First-principles data

Crystal; Symmetry; Method; Remark; Top optical phonon [cm-1]
AlCl₂I; C2/m; MACE-MPA-0+D3(BJ) (machine-learned potential); without LO-TO splitting; 534
SrHg2In2; I4/mmm; hybrid DFT (HSE06); without LO-TO splitting; 123